LuAgCs2Cl6 (Fm-3m, #225); HSE06 hybrid DFT; calculated direct gap Eg^dir: 5.71 eV
Pb2ZrTiO6 (I4mm); r²SCANh; calculated direct gap Eg^dir: 3.86 eV; density: 8.00 g/cm³; energy above the lowest-energy combination of other phases: 35 meV/atom
SnLi2N2 (P-3m1, #164); HSE06 hybrid DFT; calculated direct gap Eg^dir: 3.57 eV; density: 5.41 g/cm³; energy above the lowest-energy combination of other phases: -9 meV/atom
CuMnI3 (C2221); r²SCAN+rVV10; calculated direct gap Eg^dir: 2.03 eV